Crystal  Case  Method  Remark  log10 of the Pt(111)/SiO$_{2}$ uptake rate ratio at 150 °C
bare Pt(111) versus amorphous SiO2 with 4.1 OH per nm²  initial uptake of tricarbonyl(trimethylenemethane)ruthenium with no inhibitor, precursor at 10 Pa  transition-state theory on rev-vdW-DF2//r2SCAN+rVV10 (no better than guessing on published processes)  this method missed its lab check on sticking probabilities; first steps on ideal surfaces, not a film's selectivity; one patch of a glass that a learned potential made; the reference surface relaxed to a lower form; the slab has a lower form; this approach missed its lab check on selectivity; uptake on Pt(111) may be too high  8.7